When Ba2TiOS3 (Immm) is calculated with DFT-PBEsol, the reciprocal of the direction-averaged inverse hole effective mass is 0.583 m_0, the G_VRH is 36.03 GPa, the modulus of elasticity (Hill average) is 93.12 GPa, the polycrystalline Poisson's ratio ν (Hill average) is 0.292 and the longitudinal sound speed in the polycrystalline material is 5.093 km s⁻¹.